Calculated properties

crystal; system; functional; remark; Bader charge on N in the ground state [e]; N Bader charge (core-hole state, incl. hole charge) [e]; Bader electrons gained by the adsorbate upon core-hole creation (overestimates the charge transfer)
β-Si3N4(0001) (6.0 NH2/nm², 6.0 NH/nm²); "N atom (in F4H2NW; bonded to 2 H and W) of the adsorbed product of the step N-WF5* + NH3 → N-WF4(NH2)* + HF (earlier: WF6 binds at N-H and loses F as HF), surface coverage 0.67 nm⁻²"; r2SCAN on r2SCAN+rVV10 geometries; the product may have lower forms; -1.28; -1.27; 0.24